Compound  Symmetry  System  Method  Remark  Result
monoclinic tantalum triselenide  P2<sub>1</sub>/m, no. 11  Cu at the Ta position (site 2 of 2), substituted fraction x = 1/8  HSE06  -  electronic density of states near the Fermi level (within about 0.4 eV) 0.111 states/eV per atom
tetragonal Al4 Cu1 La2 Pd3  P-4m2, no. 115  neutral Cu antisite on the Pd site (5-fold site), 30-atom simulation cell  SOGGA  -  electronic density of states near the Fermi level (within about 0.4 eV) 0.719 states/eV per atom
monoclinic Au3 La3 Ni3 Sb1 Sn5  P2, no. 3  long dopant–dopant distance  optB88-vdW  -  electronic density of states near the Fermi level (within about 0.4 eV) 0.439 states/eV per atom
monoclinic C1 Si7  Cm, no. 8  B at the C position (site 1 of 2), B doping level: 25%  PBEsol  -  electronic density of states near the Fermi level (within about 0.4 eV) 0.110 states/eV per atom
trigonal Al9 Co1 Mo1 Nb1  P312, no. 149  neutral Nb antisite on the Al site (site 1 of 4), 36-atom simulation cell  PBEsol  -  electronic density of states near the Fermi level (within about 0.4 eV) 0.627 states/eV per atom; spin polarisation near the Fermi level -0.94 %; maximum site-projected spin moment 0.564 Bohr magnetons
β-tantalum heminitride  -  Cr at the Ta position, substituted fraction x = 1/18  r²SCAN  -  electronic density of states near the Fermi level (within about 0.4 eV) 0.372 states/eV per atom; spin polarisation near the Fermi level 15.29 %; net spin magnetic moment per cell 2.2 Bohr magnetons; maximum site-projected spin moment 2.245 Bohr magnetons
trigonal La2 P1 Pt2 Sb1  P3m1, no. 156  neutral vacancy on the Sb sublattice, 24-atom simulation cell  r²SCAN  -  electronic density of states near the Fermi level (within about 0.4 eV) 0.439 states/eV per atom
tetragonal Al3 Hf12 Mg1  P4/mmm, no. 123  neutral interstitial H, 32-atom simulation cell  rev-vdW-DF2  -  electronic density of states near the Fermi level (within about 0.4 eV) 0.781 states/eV per atom
W3ReSe8  Pmm2  Nb substituting for W (site 3 of 3), 1 in 6  r2SCAN+D3(BJ)  -  electronic density of states near the Fermi level (within about 0.4 eV) 0.287 states/eV per atom
monoclinic In2 Pt2 Sr1  P2<sub>1</sub>/m, no. 11  La at the Sr position, La doping level: 12.5%  HSE06  -  electronic density of states near the Fermi level (within about 0.4 eV) 0.401 states/eV per atom
NbO  Pm-3m  Cu substituting for Nb, 1 in 12  r2SCAN+rVV10  -  electronic density of states near the Fermi level (within about 0.4 eV) 0.377 states/eV per atom
monoclinic Hf4 N7 Zr3  C2/m, no. 12  neutral Zr antisite on the Hf site (site 2 of 2), 42-atom simulation cell  r²SCAN  -  electronic density of states near the Fermi level (within about 0.4 eV) 0.312 states/eV per atom
hexagonal Pd6 Si4 Sr1  P-6m2, no. 187  neutral interstitial O, 33-atom simulation cell  BEEF-vdW  -  electronic density of states near the Fermi level (within about 0.4 eV) 0.366 states/eV per atom
V4Mo3Co  P4/mmm  Nb substituting for Mo (8-fold site), 1 in 12  r2SCAN+rVV10  -  electronic density of states near the Fermi level (within about 0.4 eV) 0.832 states/eV per atom; spin polarisation near the Fermi level 19.88 %; net spin magnetic moment per cell 5.371 Bohr magnetons; maximum site-projected spin moment 1.519 Bohr magnetons
orthorhombic In1 Ti2  Cmcm, no. 63  Ga at the In position, substituted fraction x = 1/12  PBEsol  -  electronic density of states near the Fermi level (within about 0.4 eV) 1.106 states/eV per atom
monoclinic Ca1 Cu4 In8  C2/m, no. 12  neutral Cu antisite on the In site (10-fold site), 26-atom simulation cell  HSEsol  -  electronic density of states near the Fermi level (within about 0.4 eV) 0.279 states/eV per atom
tetragonal Pt4 Ru5  I4/mmm, no. 139  Fe at the Pt position, substituted fraction x = 1/12  PBEsol  -  electronic density of states near the Fermi level (within about 0.4 eV) 0.947 states/eV per atom; spin polarisation near the Fermi level 0.32 %; net spin magnetic moment per cell 1.535 Bohr magnetons; maximum site-projected spin moment 2.211 Bohr magnetons
Ti8Al2C3N3  P3m1  O substituting for N (site 2 of 3), 11.1% O  MS-PBEl  -  electronic density of states near the Fermi level (within about 0.4 eV) 0.397 states/eV per atom
PdNb2S2Se4  C2/m  neutral S-on-Se antisite (next to 2 Nb and 1 Pd), 27-atom cell  rVV10  -  electronic density of states near the Fermi level (within about 0.4 eV) 0.223 states/eV per atom
AgGe2AsP2  Cc  -  PBEsol  -  electronic density of states near the Fermi level (within about 0.4 eV) 0.143 states/eV per atom; enthalpy of mixing ΔH<sub>mix</sub> from the Cc end members AgGe<sub>2</sub>P<sub>3</sub> and AgGe<sub>2</sub>As<sub>3</sub> 13.95 meV/atom
monoclinic Ag5 Pd6 Sn1  P2/m, no. 10  neutral Sn antisite on the Ag site (next to 2 Ag, 8 Pd and 2 Sn), 24-atom simulation cell  PBEsol  -  electronic density of states near the Fermi level (within about 0.4 eV) 0.307 states/eV per atom
orthorhombic Ga1 La2 Pt3 Si4  C222, no. 21  Lu at the La position, substituted fraction x = 1/6  WC  -  electronic density of states near the Fermi level (within about 0.4 eV) 0.327 states/eV per atom
HfSeTe  Pm  Sb substituting for Se (site 2 of 4), 1 in 8  r²SCAN  -  electronic density of states near the Fermi level (within about 0.4 eV) 0.197 states/eV per atom
monoclinic Ga2 Ti1 Zr2  C2/m, no. 12  Hf at the Ti position, substituted fraction x = 1/7  HSE12  -  electronic density of states near the Fermi level (within about 0.4 eV) 0.529 states/eV per atom
tetragonal Au1 Mo1 V2  P4/mmm, no. 123  Zn at the Au position, substituted fraction x = 1/8  r2SCAN+D3(BJ)-ATM  -  electronic density of states near the Fermi level (within about 0.4 eV) 1.000 states/eV per atom
YSi2  P6/mmm  Be substituting for Si, 1 in 16  r²SCAN  -  electronic density of states near the Fermi level (within about 0.4 eV) 0.485 states/eV per atom
C11b Cr2Al  I4/mmm  Zr substituting for Cr, 1 in 18  PBEsol  -  electronic density of states near the Fermi level (within about 0.4 eV) 0.796 states/eV per atom
tetragonal Rh1 Ta1  P4/nmm, no. 129  Hf at the Ta position, substituted fraction x = 1/16  BEEF-vdW  -  electronic density of states near the Fermi level (within about 0.4 eV) 0.863 states/eV per atom
tetragonal Sc1 Zn3 Zr2  P4/mmm, no. 123  neutral vacancy on the Zn sublattice (next to 4 Sc and 4 Zr), 24-atom simulation cell  HISS  -  electronic density of states near the Fermi level (within about 0.4 eV) 0.555 states/eV per atom
cubic neptunium(II) oxide  Fm-3m, no. 225  -  HSE06  doubtful  electronic density of states near the Fermi level (within about 0.4 eV) 0.449 states/eV per atom; spin polarisation near the Fermi level 32.09 %
rhombohedral Ir3 V1 Y2  R-3m, no. 166  neutral vacancy on the vanadium sublattice, 24-atom simulation cell  HSE06  -  electronic density of states near the Fermi level (within about 0.4 eV) 0.403 states/eV per atom
tetragonal Cu5 Ni1 Pt2  P-4m2, no. 115  Mn at the Cu position (site 3 of 6), Mn doping level: 10%  r²SCAN  -  electronic density of states near the Fermi level (within about 0.4 eV) 0.533 states/eV per atom; spin polarisation near the Fermi level -31.49 %; net spin magnetic moment per cell 6.312 Bohr magnetons; maximum site-projected spin moment 4.064 Bohr magnetons